Calculated properties

r2SCAN run on Ti2AsN (R3m) finished: formation energy = -1.4 eV/atom
r²SCAN+rVV10 shifted to the HSE06 gap run on Ag8SiTe6 (Pmn21) finished: a-axis refractive index at 589 nm = 3.74, refractive index along the b axis at 589 nm = 3.71, refractive index nc at 589 nm = 3.83
r²SCAN + spin-orbit coupling run on TiBiSbO6 (P-31c) finished: r2SCAN band gap with spin-orbit coupling = 1.96 eV
r2SCAN run on PaLiCS (R-3m) finished: 6d orbital population per Pa atom (occupied states) = 2.7, 5f orbital population per Pa atom (occupied states) = 1.6, normalized first moment of the occupied Pa 5f projected density of states about the VBM = -1.69 eV, 2p orbital population per C atom (occupied states) = 2.8, normalized first moment of the occupied C 2p projected density of states about the VBM = -1.96 eV, 3p orbital population per S atom (occupied states) = 4.9
r²SCAN shifted to the HSE06 gap + spin-orbit coupling run on InBiPbCl6 (P-31c) finished: ordinary refractive index at 589 nm = 2.33, refractive index nc at 589 nm = 2.36
r²SCAN+rVV10 run on YbSrRb2As2 (P-4m2) finished: ⟨q_Bader⟩(Rb) = 0.72 e, ⟨q_Bader⟩(Sr) = 1.32 e, ⟨q_Bader⟩(Yb) = 1.29 e, ⟨q_Bader⟩(As) = -2.02 e
r2SCAN run on Ga2Pd3Mg (P4/mmm) finished: ⟨q_Bader⟩(Mg) = 1.59 e, ⟨q_Bader⟩(Pd) = -0.91 e, ⟨q_Bader⟩(Ga) = 0.58 e
r2SCAN run on Cd2PdMg6 (P-62m) finished: interband part of Im ε(ω) at a photon energy of 3 eV = 5.1, interband part of Im ε(ω) at a photon energy of 5 eV = 1.7
r2SCAN run on Zn3PtLa2Ge4 (P-4m2) finished: interband part of Im ε(ω) at a photon energy of 3 eV = 14, interband part of Im ε(ω) at a photon energy of 5 eV = 9.0
r2SCAN run on LaZrP2 (R-3m) finished: La 5d partial density of states at the Fermi level per eV per La atom = 0.37, La 4f partial density of states at the Fermi level per eV per La atom = 0.12, Zr 4d partial density of states at the Fermi level per eV per Zr atom = 0.78, P 3p partial density of states at the Fermi level per eV per P atom = 0.11
r²SCAN+rVV10 run on AgIn5Te4Se4 (P-42m) finished: calculated smallest direct gap = 0.49 eV, calculated band gap in the presence of spin-orbit coupling = 0.34 eV
r2SCAN run on Zn2CuMn (P4/mmm) finished: magnitude of CQ(Cu) = 7.67 MHz, highest pure quadrupole resonance frequency of copper = 3.83 MHz, zinc electric field gradient (Vzz) = -0.96 ×10²¹ V/m², Zn quadrupolar asymmetry parameter ηQ = 0.00, magnitude of CQ(Zn) = 2.82 MHz, highest pure quadrupole resonance frequency of zinc = 0.847 MHz
r²SCAN+rVV10 run on SnTlRbBr4 (I4mm) finished: hole eff. mass (ab plane) = 0.10 m0
r2SCAN run on AlGaV (I4/mmm) finished: ⟨q_Bader⟩(V) = 0.48 e, ⟨q_Bader⟩(Ga) = -1.49 e, ⟨q_Bader⟩(Al) = 1.02 e
r²SCAN+rVV10 shifted to the HSE06 gap run on C6H6N2S (P21/c) finished: refractive index in the long-wavelength limit = 1.89, ion-clamped dielectric constant = 3.56, index of refraction n for 589 nm light = 1.97, long-wavelength birefringence = 0.414, birefringence Δn at 589 nm = 0.486, reciprocal dispersive power = 14
r²SCAN+rVV10 run on C4H6NO5Rh (P21/c) finished: E above hull = 272 meV per atom, atomization energy per atom = 4.67 eV/atom, ρ_calc = 2.44 g cm⁻³
r2SCAN run on Nb11Hf (Cmmm) finished: unscreened plasma frequency = 6.04 eV, Fermi-surface rms average of vF = 4.26 ×10⁵ m/s, product of electrical resistivity ρ and carrier mean free path λ = 6.24 ×10⁻¹⁶ Ω m², lowest plasma frequency ωp = 5.48 eV, largest principal plasma frequency = 6.90 eV, ρ0λ along the best axis = 4.77 ×10⁻¹⁶ Ω m²
r2SCAN run on Sr3BCNCl2 (Pnma) finished: E above hull = 0.0 meV per atom, atomization energy per atom = 4.89 eV/atom, ρ_calc = 3.54 g cm⁻³
r2SCAN run on Pb2Na7KO7 (P21/c) finished: mean atoms-in-molecules (AIM) basin volume for K = 19.4 Å3, mean atoms-in-molecules (AIM) basin volume for Na = 9.2 Å3, mean atoms-in-molecules (AIM) basin volume for Pb = 25.1 Å3, mean atoms-in-molecules (AIM) basin volume for O = 20.1 Å3
r2SCAN run on InAu2Sc3 (P-3m1) finished: elastic modulus c11 = 146 GPa, elastic modulus c12 = 99.7 GPa, elastic modulus c13 = 60.4 GPa, elastic modulus c33 = 170 GPa, elastic modulus c44 = 27.9 GPa, elastic modulus c14 = -0.3 GPa
r2SCAN run on Zr2RhGa2 (C2/m) finished: interband part of Im ε(ω) at a photon energy of 3 eV = 14, interband part of Im ε(ω) at a photon energy of 5 eV = 8.3
r2SCAN run on CaPuIrO6 (P-31c) finished: volume = 14 Å^3/atom
r²SCAN+rVV10 run on silicon monotelluride (C2) finished: in-plane electron effective mass = 0.28 m0, conduction-band density-of-states effective mass = 0.79 m0, conduction-band effective DOS at 300 K = 1.8e+19 cm^-3, splitting between the lowest and second-lowest conduction bands = 0.48 eV, mh = 0.40 m0, mh* (∥ layers) = 0.29 m0
r²SCAN shifted to the HSE06 gap run on Pd3Cd2O8 (R-3m) finished: ordinary refractive index at 589 nm = 2.82, refractive index nc at 589 nm = 2.65